First-principles data

- LaAu (space group Cmcm), (010) surface, 11.4 Å film: r²SCAN work function Φ 2.76 eV
- NbMoAs4 (space group P1): r²SCAN electronic DOS in a window of about ±0.4 eV centered on the Fermi energy 0.398 states/eV per atom